Computed values

Ge3Si3N8 in P31c by PET-OMat-S (machine-learned potential) => bulk modulus 190 GPa
Cd2Mn3Te5(11-20) surface in R3m, #160, slab thickness = 4.5 Å by DFT-PBE (remark: not the ground state) => largest atomic spin magnetic moment 4.583 μB
BiSbSe2Te, P substituting for Te in a sheet, 1 in 7 by DFT-HSE06 (remark: doubtful) => E_vac − E_VBM 5.95 eV
Cs2GeCl6, (111) film, about 11 Å thick, with Cu for the outermost Cs by DFT-PBEsol => E_vac − E_VBM 6.65 eV
TiVGe2Si2 in C2, (100) surface, 8.3 Å film by DFT-PBEsol => E_surf 1.80 J m-2
CoNi2Si6(1 1 0) surface in Immm, #71, slab thickness = 12.3 Å by DFT-PBEsol => mean NN distance 2.290 angstrom, extent of the slab's atomic coordinates along the surface normal 10.61 angstrom, shortest nearest-neighbor distance 2.262 angstrom
TiIn in P-6m2, #187 by DFT-PBE => density of states within about 0.2 eV of the Fermi energy 1.269 states/eV per atom, ⟨v_F⟩ 2.689 10⁵ m/s, near-E_F spin polarization -33.00 %, largest atomic spin magnetic moment 0.339 μB
Sr4Pt3AuAs4 in P63/mmc by DFT-PBE => cell volume per atom 24.6 Å³/atom